DFT results

B in place of Ge or Si at the interface of PtSi(110) on Si0.5Ge0.5(111), 1.25×10¹⁴ per cm² | r2SCAN (remark: an idealized interface; this method failed its lab check) | E(Si site, 1st atomic layer of PtSi) − E(main interface site) 0.00 eV | dopant energy on the Si sublattice deep inside PtSi, relative to the primary interface site 0.92 eV
film of Al (111) on Cu₂ZnGeS₄ (103) | r2SCAN+rVV10 | minimum atom–atom distance between film and substrate 2.27 Å | interface dipole Δ -0.92 eV
MoAl5 on GaN(000-1) | r2SCAN with HSE06 band edges (remark: this method failed its lab check) | electron injection barrier 0.65 eV | hole injection barrier 2.50 eV
P-31m SrSb2O6(10-11) on F-43m BN(110) | r2SCAN+rVV10 | ideal work of separation 1.64 J/m2 | minimum atom–atom distance between film and substrate 1.51 Å | interface dipole Δ -1.48 eV
Ni3Si on Si(001), with segregated As | r2SCAN | specific interfacial energy 0.78 J/m2
WRh₃/O-terminated diamond (001) stack | r2SCAN with HSE06 band edges (remark: this method failed its lab check) | electron injection barrier 3.37 eV | hole injection barrier 1.93 eV
SiS₂ (010)/Cu₂CdGeTe₄ (001) | r2SCAN+rVV10 with HSE06 band edges | valence band offset ΔE_v (positive if lower in the substrate) -2.50 eV | conduction band offset ΔE_c (positive if lower in the substrate) 0.85 eV
interface between CoAl (110) and Al-terminated LiAlO₂ (101) | r2SCAN+rVV10 | interfacial separation 1.58 Å
SrHfO3/Ba0.5Pb0.5SnO3 on Ba0.5Pb0.5SnO3(001) | a dielectric-dependent hybrid + spin-orbit coupling (remark: this method failed a lab check: barrier for electrons) | conduction band offset ΔE_c (positive if lower in the first layer) -3.072 eV
LaRh₂/AlGaN₂ (10-10) stack | r2SCAN | specific interfacial energy 0.96 J/m2
Pm-3n Cr3Si(110) on Pnma YF3(010) | r2SCAN+rVV10 | minimum atom–atom distance between film and substrate 1.96 Å | interface dipole Δ 1.00 eV
substitutional Sn on the Al, Ga or In site at the In₀.₅Al₀.₅As/In₀.₅Ga₀.₅As(001) heterointerface, 1.44 x 10^14 cm^-2 | r2SCAN | segregation energy from bulk In₀.₅Ga₀.₅As 0.05 eV | segregation energy from bulk In₀.₅Al₀.₅As -0.09 eV | partition energy in In₀.₅Al₀.₅As relative to In₀.₅Ga₀.₅As 0.14 eV
Nb₅Si₃/Ge (111) stack | r2SCAN with HSE06 band edges | electron injection barrier 0.61 eV | hole injection barrier 0.05 eV
film of PrMg (100) on TbZn (100) | r2SCAN+rVV10 | ideal work of separation 2.21 J/m2 | minimum atom–atom distance between film and substrate 2.92 Å | interfacial contact potential -1.75 eV
Er3Si5 on Si(001), with segregated Sc | r2SCAN with HSE06 band edges (remark: this method failed its lab check; 4f levels left out) | electron injection barrier 0.17 eV | hole injection barrier 0.95 eV
R32 Ni3S2(10-11) on Cmc21 K2S3(100) | r2SCAN+rVV10 with HSE06 band edges (remark: this method failed a lab check: a barrier's change between two metals on one substrate) | electron injection barrier 1.15 eV | hole injection barrier 1.22 eV
film of SrF₂ (110) on Ag (110) | r2SCAN+rVV10 (remark: an idealized interface; this method failed its lab check) | reciprocal of the frozen-ion interface capacitance per unit area 2.7 m²/F | extra SiO₂-equivalent thickness with electronic screening only 0.9 Å
crystalline NbAlC₂–a-ZrO₂ interface | r2SCAN (remark: a learned potential made the glass; this method failed its lab check) | effective metal work function 3.622 eV
AgNi on amorphous Al2O3 | r2SCAN (remark: a learned potential made the glass; this method failed a lab check: effective work function on HfO₂) | effective metal work function 4.055 eV
film of triclinic HfZrO₄ (101) on TiAl (001), which rearranged | r2SCAN+rVV10 (remark: this method missed its lab check) | bulk-crystal DC dielectric constant of the film material in the thickness direction 17.3 | surface-normal component of the film material's bulk electronic dielectric tensor 4.57
film of CdF₂ (111) on SiO₂ (110) (I-42d) | r2SCAN+rVV10 | minimum atom–atom distance between film and substrate 1.62 Å
Pd in place of Co at the interface of CoSi2(111) on Si(111), type B, 1.95×10¹⁴ per cm² | r2SCAN (remark: the contact is strongly strained; an idealized interface; this method failed its lab check) | ΔE (interstitial in Si bulk minus main interface site) 1.09 eV | energy change on moving the impurity from the main interface site to a substitutional site in the first silicon atomic layer 0.10 eV | energy change on moving the impurity from the main interface site to the Co site in the second atomic layer of CoSi₂ 0.00 eV | dopant energy on the Co sublattice deep inside CoSi₂, relative to the primary interface site -0.56 eV
Zr₅Si₃/Si (001) stack, with Au segregated at the interface | r2SCAN with HSE06 band edges (remark: this method failed its lab check) | electron injection barrier 0.40 eV | hole injection barrier 0.72 eV
substitutional Te on Ge or Si sites at the Si₀.₅Ge₀.₅/Si(110) interface, 1.19 x 10^14 cm^-2 | HSE06 (remark: the alloy is an ordered stand-in) | substitutional impurity energy in the bulk of the silicon, referenced to the principal interfacial site 0.04 eV | E(Ge site, 1st atomic layer of Si₀.₅Ge₀.₅) − E(main interface site) 0.00 eV | energy change on moving the impurity from the main interface site to the Ge site in the second atomic layer of Si₀.₅Ge₀.₅ 0.02 eV | dopant energy on the Ge sublattice deep inside Si₀.₅Ge₀.₅, relative to the primary interface site -0.01 eV